We ran PBE on a neutral Mg vacancy in wurtzite MgO in P63mc (48-atom cell) and found that its total magnetization of the cell is 2 μ_B and its maximum atom-resolved spin moment is 0.343 μ_B.

When a neutral Al antisite on the P site (Al_P) in ordered AlAs0.25P0.75 in P-43m (simulation box of 32 atoms) is calculated with r2SCAN (remark: doubtful), the total magnetization of the cell is 2 μ_B.